With DFT-r2SCAN, we obtain for a (10-11) slab of trigonal MoWV in P3m1, No. 156 a surface energy of 3.61 J/m2.

Calculations on a (101) slab of tetragonal SnHgAg<sub>2</sub>Te<sub>4</sub> in I-4, No. 82 with r2SCAN+rVV10 yield a surface energy of 0.35 J/m2.

With DFT-r2SCAN, we obtain for the (010) surface of Y3RuSe2 in Immm a surface energy of 0.68 J/m2.

Calculations on calcite-type chromium(III) borate (temperature: 300, grain: 20) with DFT-r2SCAN (remark: without scattering by spins) yield a largest principal value of the r2SCAN BTE lattice thermal conductivity tensor at room temperature of 50.76 W/(m·K), an isotope-pure κ<sub>ph</sub> at room temperature, averaged over directions (BTE, r2SCAN) of 50.12 W/(m·K), a lattice contribution to the thermal conductivity along a at room temperature (Boltzmann transport, r2SCAN functional) of 50.76 W/(m·K), a κ<sub>L</sub> along b at room temperature (r2SCAN, phonon BTE) of 50.76 W/(m·K) and a lattice thermal conductivity κ<sub>L</sub> in the c direction at room temperature from the phonon BTE with the r2SCAN functional of 45.52 W/(m·K).

Calculations on a (120) slab of tetragonal PtNiS<sub>2</sub> in P4<sub>2</sub>/m, No. 84 (no spin) with DFT-r2SCAN yield a surface energy of 0.93 J/m2.

With r2SCAN+U, we obtain for monoclinic CuTlO in P2<sub>1</sub>/m, No. 11 an elastic shear modulus of 8 GPa and an elastic modulus (E) of 22 GPa.

Calculations on orthorhombic SnLu<sub>3</sub>Se<sub>2</sub> in Immm, No. 71 with DFT-r2SCAN yield an E<sub>form</sub> of -1.48 eV/atom.

With strained cells' stresses (r2SCAN+rVV10), we obtain for rhombohedral BiPbTe<sub>4</sub> in R-3m, No. 166 (temperature: 600, bands: hse06, carriers: holes, doping: 19) a longitudinal modulus used as AMSET input of 53 GPa.

Calculations on a (11-26) slab of rhombohedral Pd<sub>3</sub>B<sub>2</sub> in R-3c, No. 167 with DFT-r2SCAN yield a vacuum work function of 4.73 eV.

When SiC (F-43m) is measured, the thermal conductivity is 490 W/(m K) (β (3C), single crystal, 300 K). With DFT-r2SCAN, we obtain for 3C-silicon carbide in F-43m, No. 216 (temperature: 300, grain: 20) a lattice thermal conductivity κ<sub>L</sub> in the c direction at room temperature from the phonon BTE with the r2SCAN functional of 491.70 W/(m·K).

With DFT-HSE06, we obtain for rhombohedral Sc<sub>2</sub>NaPS<sub>2</sub> in R-3m, No. 166 a calculated electronic band gap of 0.95 eV.

With r2SCAN+rVV10, we obtain for rhombohedral Sn<sub>3</sub>Ge<sub>2</sub>Te<sub>5</sub> in R3m, No. 160 a net magnetization of 0.00 μB/atom.